Relaxed structures from a DFT study of CHCHC adsorbed on Ir(100)

They can include metastable forms and reference structures, such as a clean host or a free molecule. Learned potentials proposed many of the starting structures, and made any amorphous part.

A slab (C3H2Ir80), relaxed in rev-vdW-DF2 with the first 48 atoms held:
85
Lattice="10.9144 0 0 0 10.9144 0 0 0 25" pbc="T T F"
Ir 0 0 6
Ir 2.729 0 6
Ir 5.457 0 6
Ir 8.186 0 6
Ir 0 2.729 6
Ir 2.729 2.729 6
Ir 5.457 2.729 6
Ir 8.186 2.729 6
Ir 0 5.457 6
Ir 2.729 5.457 6
Ir 5.457 5.457 6
Ir 8.186 5.457 6
Ir 0 8.186 6
Ir 2.729 8.186 6
Ir 5.457 8.186 6
Ir 8.186 8.186 6
Ir 1.364 1.364 7.929
Ir 4.093 1.364 7.929
Ir 6.822 1.364 7.929
Ir 9.55 1.364 7.929
Ir 1.364 4.093 7.929
Ir 4.093 4.093 7.929
Ir 6.822 4.093 7.929
Ir 9.55 4.093 7.929
Ir 1.364 6.822 7.929
Ir 4.093 6.822 7.929
Ir 6.822 6.822 7.929
Ir 9.55 6.822 7.929
Ir 1.364 9.55 7.929
Ir 4.093 9.55 7.929
Ir 6.822 9.55 7.929
Ir 9.55 9.55 7.929
Ir 0 0 9.859
Ir 2.729 0 9.859
Ir 5.457 0 9.859
Ir 8.186 0 9.859
Ir 0 2.729 9.859
Ir 2.729 2.729 9.859
Ir 5.457 2.729 9.859
Ir 8.186 2.729 9.859
Ir 0 5.457 9.859
Ir 2.729 5.457 9.859
Ir 5.457 5.457 9.859
Ir 8.186 5.457 9.859
Ir 0 8.186 9.859
Ir 2.729 8.186 9.859
Ir 5.457 8.186 9.859
Ir 8.186 8.186 9.859
Ir 9.548 1.348 11.825
Ir 1.359 1.38 11.833
Ir 4.079 1.363 11.843
Ir 6.815 1.365 11.831
Ir 1.37 4.107 11.824
Ir 4.108 4.105 11.799
Ir 6.836 4.086 11.82
Ir 9.573 4.066 11.84
Ir 1.365 6.833 11.809
Ir 4.102 6.838 11.8
Ir 6.824 6.821 11.811
Ir 9.544 6.815 11.802
Ir 1.36 9.547 11.808
Ir 9.525 9.532 11.782
Ir 4.09 9.56 11.813
Ir 6.81 9.556 11.814
Ir 5.463 2.742 13.638
Ir 8.191 2.723 13.649
Ir 2.752 5.503 13.615
Ir 5.464 5.466 13.632
Ir 8.189 5.458 13.637
Ir 10.909 5.491 13.63
Ir 2.732 8.193 13.636
Ir 5.453 8.188 13.633
Ir 8.18 8.181 13.632
Ir 10.899 8.176 13.623
Ir 5.441 10.911 13.645
Ir 8.178 10.896 13.638
Ir 2.799 2.821 13.71
Ir 10.857 10.852 13.713
Ir 2.715 0.039 13.774
Ir 10.905 2.794 13.818
C 1.266 0.637 14.936
C 1.569 3.018 15.317
C 0.908 1.815 15.69
H 1.534 3.895 15.97
H 0.246 1.731 16.559

A slab (C3H2Ir80), relaxed in rev-vdW-DF2 with the first 48 atoms held:
85
Lattice="10.9144 0 0 0 10.9144 0 0 0 25" pbc="T T F"
Ir 0 0 6
Ir 2.729 0 6
Ir 5.457 0 6
Ir 8.186 0 6
Ir 0 2.729 6
Ir 2.729 2.729 6
Ir 5.457 2.729 6
Ir 8.186 2.729 6
Ir 0 5.457 6
Ir 2.729 5.457 6
Ir 5.457 5.457 6
Ir 8.186 5.457 6
Ir 0 8.186 6
Ir 2.729 8.186 6
Ir 5.457 8.186 6
Ir 8.186 8.186 6
Ir 1.364 1.364 7.929
Ir 4.093 1.364 7.929
Ir 6.822 1.364 7.929
Ir 9.55 1.364 7.929
Ir 1.364 4.093 7.929
Ir 4.093 4.093 7.929
Ir 6.822 4.093 7.929
Ir 9.55 4.093 7.929
Ir 1.364 6.822 7.929
Ir 4.093 6.822 7.929
Ir 6.822 6.822 7.929
Ir 9.55 6.822 7.929
Ir 1.364 9.55 7.929
Ir 4.093 9.55 7.929
Ir 6.822 9.55 7.929
Ir 9.55 9.55 7.929
Ir 0 0 9.859
Ir 2.729 0 9.859
Ir 5.457 0 9.859
Ir 8.186 0 9.859
Ir 0 2.729 9.859
Ir 2.729 2.729 9.859
Ir 5.457 2.729 9.859
Ir 8.186 2.729 9.859
Ir 0 5.457 9.859
Ir 2.729 5.457 9.859
Ir 5.457 5.457 9.859
Ir 8.186 5.457 9.859
Ir 0 8.186 9.859
Ir 2.729 8.186 9.859
Ir 5.457 8.186 9.859
Ir 8.186 8.186 9.859
Ir 9.575 1.346 11.782
Ir 1.376 1.371 11.814
Ir 4.096 1.375 11.813
Ir 6.826 1.361 11.808
Ir 1.371 4.094 11.831
Ir 4.107 4.091 11.843
Ir 6.827 4.11 11.833
Ir 9.553 4.077 11.825
Ir 1.35 6.815 11.82
Ir 4.078 6.834 11.799
Ir 6.816 6.837 11.824
Ir 9.527 6.794 11.841
Ir 1.362 9.55 11.811
Ir 9.556 9.543 11.802
Ir 4.084 9.567 11.8
Ir 6.821 9.562 11.809
Ir 2.732 0.003 13.633
Ir 5.454 0.008 13.636
Ir 0.008 2.71 13.638
Ir 2.744 2.726 13.646
Ir 2.723 5.471 13.638
Ir 10.909 5.452 13.648
Ir 2.721 8.195 13.632
Ir 5.433 8.233 13.615
Ir 8.191 8.221 13.631
Ir 10.911 8.187 13.637
Ir 0.006 10.909 13.632
Ir 8.201 10.906 13.623
Ir 8.243 2.667 13.713
Ir 5.386 5.551 13.71
Ir 5.473 2.77 13.775
Ir 8.193 5.522 13.82
C 6.923 3.377 14.934
C 6.613 5.756 15.318
C 7.277 4.554 15.691
H 6.645 6.634 15.97
H 7.936 4.471 16.564

A slab (C3H2Ir80), relaxed in rev-vdW-DF2 with the first 48 atoms held:
85
Lattice="10.9144 0 0 0 10.9144 0 0 0 25" pbc="T T F"
Ir 0 0 6
Ir 2.729 0 6
Ir 5.457 0 6
Ir 8.186 0 6
Ir 0 2.729 6
Ir 2.729 2.729 6
Ir 5.457 2.729 6
Ir 8.186 2.729 6
Ir 0 5.457 6
Ir 2.729 5.457 6
Ir 5.457 5.457 6
Ir 8.186 5.457 6
Ir 0 8.186 6
Ir 2.729 8.186 6
Ir 5.457 8.186 6
Ir 8.186 8.186 6
Ir 1.364 1.364 7.929
Ir 4.093 1.364 7.929
Ir 6.822 1.364 7.929
Ir 9.55 1.364 7.929
Ir 1.364 4.093 7.929
Ir 4.093 4.093 7.929
Ir 6.822 4.093 7.929
Ir 9.55 4.093 7.929
Ir 1.364 6.822 7.929
Ir 4.093 6.822 7.929
Ir 6.822 6.822 7.929
Ir 9.55 6.822 7.929
Ir 1.364 9.55 7.929
Ir 4.093 9.55 7.929
Ir 6.822 9.55 7.929
Ir 9.55 9.55 7.929
Ir 0 0 9.859
Ir 2.729 0 9.859
Ir 5.457 0 9.859
Ir 8.186 0 9.859
Ir 0 2.729 9.859
Ir 2.729 2.729 9.859
Ir 5.457 2.729 9.859
Ir 8.186 2.729 9.859
Ir 0 5.457 9.859
Ir 2.729 5.457 9.859
Ir 5.457 5.457 9.859
Ir 8.186 5.457 9.859
Ir 0 8.186 9.859
Ir 2.729 8.186 9.859
Ir 5.457 8.186 9.859
Ir 8.186 8.186 9.859
Ir 1.365 1.357 11.807
Ir 4.087 1.363 11.804
Ir 6.826 1.358 11.804
Ir 9.557 1.355 11.814
Ir 1.368 4.09 11.807
Ir 4.089 4.092 11.809
Ir 6.817 4.088 11.801
Ir 9.553 4.083 11.809
Ir 1.343 6.835 11.841
Ir 4.091 6.82 11.812
Ir 6.826 6.819 11.813
Ir 9.553 6.819 11.838
Ir 1.363 9.544 11.836
Ir 4.094 9.544 11.816
Ir 6.827 9.543 11.82
Ir 9.55 9.547 11.842
Ir 2.759 0.01 13.637
Ir 5.456 0.003 13.629
Ir 8.147 0.016 13.64
Ir 0.003 2.726 13.628
Ir 2.735 2.73 13.633
Ir 5.457 2.724 13.627
Ir 8.177 2.724 13.631
Ir 0.004 5.4 13.635
Ir 2.737 5.449 13.639
Ir 5.454 5.45 13.63
Ir 8.165 5.417 13.622
Ir 2.757 8.177 13.64
Ir 5.465 8.181 13.637
Ir 8.144 8.171 13.729
Ir 0.002 0.101 13.762
Ir 0.082 8.038 13.879
C 10.7 9.761 15.076
C 9.295 7.847 15.358
H 9.106 6.94 15.948
C 10.308 8.703 15.902
H 10.824 8.476 16.841
